Computed values

At the r2SCAN+D3(BJ) level, monoclinic Pb<sub>2</sub>SnSiCl<sub>12</sub> in C2, No. 5 (remark: doubtful) shows a CBM effective mass of 1.61 m₀.
At the GLLB-SC level, a two-dimensional (2D) nanosheet of monoclinic FeC<sub>2</sub>N<sub>2</sub>Te<sub>2</sub> in C2/m, No. 12 (2 layers) (remark: doubtful) shows a CBM effective mass of 0.69 m₀.
According to LDA, a two-dimensional (2D) nanosheet of rhombohedral Sb<sub>2</sub>SeTe<sub>2</sub> in R3m, No. 160 (2 layers) has a CBM effective mass of 0.10 m₀.
According to optB88-vdW, tetragonal Ba<sub>4</sub>Sc<sub>2</sub>TaNbO<sub>12</sub> in I4/mmm, No. 139 (remark: doubtful) has a CBM effective mass of 0.45 m₀.
According to GLLB-SC, monoclinic As<sub>4</sub>P<sub>3</sub>Br<sub>3</sub> in Cm, No. 8 has a CBM effective mass of 0.29 m₀.
At the PBE level, Be2AlGa3O8 in Pm shows a CBM effective mass of 0.38 m₀.
According to PBEsol, a two-dimensional (2D) nanosheet of Ga<sub>8</sub>Se<sub>5</sub>TeS<sub>2</sub> has a CBM effective mass of 0.19 m₀.
At the rVV10 level, a sheet of Cu2SO4 in Fddd (3 layers) shows a CBM effective mass of 0.74 m₀.